ordered Zr₀.₅Ti₀.₅Ge (Cmcm, #63) | a learned potential, quasi-harmonic to first order, on a structure that the potential relaxed and DFT didn't | MLIP-predicted c-axis CTE at 300 K: 12.1 ppm/°C
Mg₂Ir₃Ge (P6₃/mmc, #194) | a learned potential, quasi-harmonic to first order, on a structure that the potential relaxed and DFT didn't | MLIP-predicted c-axis CTE at 300 K: 7.6 ppm/°C
Tb₂Pd₂In (P4/mbm, #127) | a learned potential, quasi-harmonic to first order, on a structure that the potential relaxed and DFT didn't | MLIP-predicted c-axis CTE at 300 K: 8.1 ppm/°C
Tb3ZnTl2 (P-3m1) | a learned potential, quasi-harmonic to first order, on a structure that the potential relaxed and DFT didn't | MLIP-predicted c-axis CTE at 300 K: 13.0 ppm/°C